Simulation summary

DFT-HSE06 gives copper vanadium telluride (Cu3VTe4) in P-43m a magnetic moment of 0.00 μB/atom. DFT-r2SCAN gives CoAl(BO3)2 in R-3 a magnetic moment of 0.00 μB/atom. DFT-r2SCAN predicts that W4FeB4 in Immm has a magnetic moment of 0.00 μB/atom. DFT-r2SCAN gives Y3In3Sb2O14 in C2/m a magnetic moment of 0.00 μB/atom. DFT-r2SCAN gives CdAu2SiS4 in P-4 a magnetic moment of 0.00 μB/atom. DFT-r2SCAN gives La5Ni2B2N5 in I4/mmm a magnetic moment of 0.00 μB/atom. DFT-r2SCAN predicts that Li3CaMgGe4 in Amm2 has a magnetic moment of 0.00 μB/atom. HSE06+D3 gives NOF in P212121 a magnetic moment of 0.00 μB/atom.